DFT results

Q: What does r²SCAN+U shifted to the HSE06 gap give for Mg2MoO4 (P4122)?
A: The zero-frequency electronic refractive index is 2.03, the high-frequency dielectric constant ε∞ is 4.10, the index of refraction at 589 nm is 2.15, the static electronic birefringence is 0.119, the birefringence Δn at 589 nm is 0.176 and the threshold energy for direct absorption of 1 per micrometer is 2.10 eV.

Task: estimate the r²SCAN shifted to the HSE06 gap result for SrAg2GeSeS3 (P1).
Answer: calculated absorption edge offset above Eg 1.36 eV, threshold energy for direct absorption of 10 per micrometer 3.27 eV, optical absorption coefficient for vertical transitions at a wavelength of 589 nm 0.28 per μm and limiting efficiency of a 0.5-micrometre-thick solar cell based on the direct absorption spectrum 8.0 %